Q: What does r2SCAN+rVV10 give for RhSbTe [P2_13]?
A: The calculated band gap is 0.5 eV.

Q: What does DFT (r2SCAN) give for Au2O3 [Fdd2]?
A: The calculated band gap is 1.3 eV.

Task: estimate the hybrid DFT (HSE06) result for NiIn15Sb8P8 [C2].
Answer: calculated band gap 0.0 eV

Q: What does hybrid DFT (HSE06) give for NiAl7Ru8O32 [P-1]?
A: The calculated band gap is 1.5 eV.

Q: What does hybrid DFT (HSE06) give for HgGaSbTe [Pmn21]?
A: The calculated band gap is 0.2 eV.

Q: What does r2SCAN+rVV10 give for Na2SO3 [P-3]?
A: The calculated band gap is 5.4 eV.

Q: What does DD-r2SCANH with spin-orbit coupling give for AgZn2InTe4 [I-4]?
A: The calculated band gap is 1.2 eV.

Task: estimate the hybrid DFT (HSE06) result for MoSi15F64 [P-43m].
Answer: calculated band gap 4.1 eV

Task: estimate the r2SCAN+rVV10 result for LaGeSbO6 [P312].
Answer: calculated band gap 4.5 eV

Q: What does hybrid DFT (HSE06) give for elpasolite-type (NH4)2NaInF6?
A: The calculated band gap is 7.6 eV.

Task: estimate the G0W0 with spin-orbit coupling result for CsBiHgTe3 [Cmcm].
Answer: calculated band gap 0.7 eV

Q: What does hybrid DFT (HSE06) give for Rb2Pb2Se3 [P2_1/c]?
A: The calculated band gap is 1.6 eV.

Q: What does G₀W₀@HSE06 with spin-orbit coupling give for Ba3Sb2O6 [P-1] (start: HSE06)?
A: The calculated band gap is 5.0 eV.

Task: estimate the HSE06+D3 result for ordered Sb2Se2.25S0.75 [P-1].
Answer: calculated band gap 1.4 eV

Task: estimate the hybrid DFT (HSE06) result for In2WO6 [P2_12_12_1].
Answer: calculated band gap 4.2 eV

Q: What does DFT (r2SCAN) give for Na3Sc2Pb3 [P6_3/mcm]?
A: The calculated band gap is 0.0 eV.

Task: estimate the HSE06 with spin-orbit coupling result for LiNbTeO6 [R3].
Answer: calculated band gap 3.9 eV

Task: estimate the hybrid DFT (HSE06) result for NiSi2 [Fm-3m].
Answer: calculated band gap 0.0 eV

Task: estimate the hybrid DFT (HSE06) result for Rb2CN2 [C2/m].
Answer: calculated band gap 4.3 eV

Task: estimate the hybrid DFT (HSE06) result for RbPaO3 [Pm-3m].
Answer: calculated band gap 5.0 eV

Task: estimate the r2SCAN+rVV10 result for La3GeTe2 [Immm].
Answer: calculated band gap 0.0 eV

Q: What does DD-r2SCANH with spin-orbit coupling give for CaGeO3 perovskite [Pnma]?
A: The calculated band gap is 5.0 eV.

Q: What does hybrid DFT (HSE06) give for Ca7Zr4TiO16 [Cm]?
A: The calculated band gap is 1.8 eV.

Task: estimate the hybrid DFT (HSE06) result for ordered GaAl2O5 [Pnnm].
Answer: calculated band gap 5.7 eV